Computed values

According to r²SCAN, Ca3Co4Sn13 (Pm-3n) has an average partial charge on calcium by Bader partitioning of 1.36 e, an average partial charge on cobalt by Bader partitioning of -0.58 e and an average partial charge on tin by Bader partitioning of -0.14 e.
At the HSE06 level, Ba2RuIr3O12 (barium ruthenium iridium oxide) (#8) shows a theoretical band-gap energy of 0.0 eV.
At the r²SCAN level, Sc4AsS3 (I4/mmm) shows a bulk modulus B of 101 GPa.
According to r²SCAN, intermetallic Sr8Pd3Ag2 (#65) has an ε2^inter(3 eV) of 3.5 and an ε2^inter(5 eV) of 2.9.
At the r²SCAN level, GaAm2SbO7 (#74) shows a closest Sb–O contact distance of 1.98 Å, a closest Ga–O contact distance of 2.00 Å and a closest Am–O contact distance of 2.23 Å.
At the r2SCAN+rVV10 level, C16H10F6N2O2Pd (#2) shows an E above hull of 297 meV/atom, an E_coh per atom of 5.11 eV atom⁻¹ and a density of 2.14 g cm⁻³.
At the r²SCAN level, intermetallic Ce2Ir3Cu (#166) shows a density of states at the Fermi level with spin-orbit coupling of 1.09 per eV per atom.
According to r²SCAN, intermetallic CaPtZn (#62) has an average partial charge on calcium by Bader partitioning of 1.39 e, an average partial charge on platinum by Bader partitioning of -1.54 e and an average partial charge on zinc by Bader partitioning of 0.15 e.